[HSE06+D3(BJ)] TiHf2S5Se (space group No. 8) (remark: doubtful): electron effective mass = 0.58 m0
[PET-OMat-S (machine-learned potential)] Mg4Sr2Ba2Si3Ge (space group No. 107): E_form = -0.42 eV per atom
[optB88-vdW] Au4CaSb2 (space group No. 166): volume = 23.3 Å³ per atom
[PBEsol] AlZn6Ta (space group No. 123): compression modulus = 112 GPa
[r2SCAN] Li7O2I3 (space group No. 139): electron effective mass = 0.88 m0
[PBEsol] Hg5S3Se2 (space group No. 160): stiffness matrix element C44 = 12.82 GPa, polycrystalline Poisson's ratio ν (Hill average) = 0.377, longitudinal sound velocity vl (polycrystalline) = 3.120 km s⁻¹, aggregate shear-wave velocity VS = 1.386 km s⁻¹, θD from the mean sound velocity = 155.8 K
[LDA+U] GaAg2EuGe (space group No. 107): density of states within about 0.2 eV of the Fermi energy = 0.403 states/eV per atom, spin polarization near the Fermi level = -2.29 %, largest atomic spin magnetic moment = 6.725 Bohr magnetons
[TPSS] In3HfSc2 (space group No. 123) (remark: doubtful: the cells may be in different spin or electronic states, so their differences needn't come from the stated change): density of states within about 0.4 eV of the Fermi energy = 0.846 states/eV per atom
[r2SCAN+D3(BJ)] SrLi2GeS2Se2 (space group C2), -1% biaxial strain in the (001) plane: direction-averaged optical dielectric constant = 4.941, mean long-wavelength refractive index = 2.223
[PET-OMat-S (machine-learned potential)] In3Ir2TiZr2 (space group No. 38) (remark: without LO-TO splitting): ω_max(Γ) = 229 cm^-1
[r2SCAN+D3(BJ)] B4AsP3 (space group Cm): electron effective mass = 0.34 m0
[PBEsol] Zr2S (space group No. 164): volume = 19.7 Å³ per atom